Simulation summary

Calculations on a Li_Mg-V_Mg pair in cubic magnesium monoxide (Fm3̄m) (charge 0, spin 1/2, about C2v symmetry, nucleus: Mg with 6 O at 2.02 to 2.32 Å, 2.32 Å from the atom with the most spin, mean of 4 alike) with DD-PBE0 on HSE06 geometries yield an e²qQ/h for ²⁵Mg of 9.02 MHz and a Voronoi atomic spin population ρ of -0.002 electrons.